Ti₆CP₂ in C2/m, no. 12
functional: r²SCAN
mean imaginary part of the interband dielectric function from 800 to 2500 nm: 29

AmHfB₂O₆ in R3̄c, no. 167
functional: r²SCAN
V_zz(Hf): -3.51 ×10²¹ V/m²
hafnium electric field gradient (EFG) asymmetry parameter: 0.00
magnitude of the Hf quadrupole coupling constant: 286 MHz
highest nuclear quadrupole resonance frequency of hafnium: 61.4 MHz
V_zz(B): 2.71 ×10²¹ V/m²
boron electric field gradient (EFG) asymmetry parameter: 0.00

Ni2PdPt5 in P1
functional: r²SCAN
magnetic moment per atom: 0.5 Bohr magnetons per atom

Rh₂CaSi in P6₃/mmc, no. 194
functional: r²SCAN
reflectance at a wavelength of 450 nm: 56 %
reflectance at a wavelength of 550 nm: 62 %
reflectance at a wavelength of 633 nm: 60 %
reflectance at a wavelength of 650 nm: 60 %

Ga₂Ta₃Hf in Fmm2, no. 42
functional: r²SCAN
small-sphere absorption in water over the 400–700 nm range: 13 μm²/μm³
small-sphere absorption in water over the 700–1350 nm range: 4.6 μm²/μm³

TbB₁₂ in Fm3̄m, no. 225
functional: r²SCAN
density of electronic states at ε_F: 0.073 per eV per atom

ZnMg₁₄CuO₁₆ in Pmmm, no. 47
functional: HSE06
maximum absolute local magnetic moment on Cu (atomic-sphere integration): 0.74 Bohr magnetons

SnGaAgS₄ in I4̄, no. 82
functional: r2SCAN+rVV10
incompressibility: 38 GPa

Li₂O₂ in P4₂/mnm, no. 136
functional: r²SCAN
VB1–VB2 splitting: 0.42 eV

Hg₃Cs₂Br₈ in C2/m, no. 12
functional: r2SCAN+rVV10
Bader volume averaged over Cs sites: 38.2 Å³
Bader volume averaged over Hg sites: 25.3 Å³
Bader volume averaged over Br sites: 39.6 Å³

LaNiRhSbP in P4/nmm
functional: r²SCAN
magnitude of the Ni quadrupole coupling constant: 2.47 MHz
highest nuclear quadrupole resonance frequency of nickel: 1.23 MHz
V_zz(Rh): -2.86 ×10²¹ V/m²
rhodium electric field gradient (EFG) asymmetry parameter: 0.00
V_zz(Sb): 5.42 ×10²¹ V/m²
antimony electric field gradient (EFG) asymmetry parameter: 0.00

BiAgOTe in P4/nmm, no. 129
functional: r²SCAN
V_zz(O): -2.10 ×10²¹ V/m²
oxygen electric field gradient (EFG) asymmetry parameter: 0.00
magnitude of the O quadrupole coupling constant: 1.30 MHz
highest nuclear quadrupole resonance frequency of oxygen: 0.390 MHz
V_zz(Te): 20.5 ×10²¹ V/m²
tellurium electric field gradient (EFG) asymmetry parameter: 0.00

Au₅Mn₂ in C2/m, no. 12
functional: r²SCAN
reflectance at a wavelength of 450 nm: 58 %
reflectance at a wavelength of 550 nm: 60 %
reflectance at a wavelength of 633 nm: 64 %
reflectance at a wavelength of 650 nm: 64 %

Sn₆Pd₂Co in P2₁/c, no. 14
functional: r²SCAN
density of electronic states at ε_F: 0.44 per eV per atom

Ru₂CoLa₆ in P2₁/c, no. 14
functional: r²SCAN
PDOS(E_F) of lanthanum 5d orbitals per eV per atom of La: 0.77
PDOS(E_F) of lanthanum 4f orbitals per eV per atom of La: 0.067
PDOS(E_F) of cobalt 3d orbitals per eV per atom of Co: 0.36
PDOS(E_F) of ruthenium 4d orbitals per eV per atom of Ru: 0.30

MnCs₃F₇ in P4/mbm, no. 127
functional: r2SCAN+U
magnetic moment per atom: 0.3 Bohr magnetons per atom

RbAgSb2S4 in C2/c
functional: r2SCAN+rVV10
elastic constant C44: 11.4 GPa
elastic constant C55: 12.0 GPa
elastic constant C66: 16.0 GPa
elastic constant C15: -6.6 GPa
elastic constant C25: -4.8 GPa
elastic constant C35: -2.3 GPa

PtPd₆Ba₂P in C2/m, no. 12
functional: r²SCAN
worst-axis ρ_0λ: 35.6 ×10⁻¹⁶ Ω m²

WCrCoO₆ in P4₂nm, no. 102
functional: r2SCAN+U
nearest-neighbour W–O distance: 1.89 Å
nearest-neighbour Co–O distance: 1.91 Å
nearest-neighbour Cr–O distance: 1.95 Å

NiLaC in P4₂/mmc, no. 131
functional: r²SCAN
density of electronic states at ε_F: 0.37 per eV per atom

Zn₃Ba₄F₁₄ in P6̄2m, no. 189
functional: r²SCAN
ab-plane hole mass: 35 m0

Ag₃LuCl₆ in R3̄, no. 148
functional: HSE06
calculated smallest direct gap: 4.50 eV
calculated SOC-corrected band gap: 4.30 eV

NaScTe4 in P4/nbm
functional: r2SCAN+rVV10
DOS at E_F with SOC: 0.10 per eV per atom

NiFeSe4 in P21/c
functional: r²SCAN
electron mass 19° off the [101̄] direction: 0.45 m0
electron mass 20° off the [101] direction: 0.57 m0
m_e* along b: 0.58 m0